Computed values

| compound | symmetry | theory | E_f [eV/atom] |
|---|---|---|---|
| hexagonal Li₆CuZn | No. 187 | r²SCAN | -0.01 |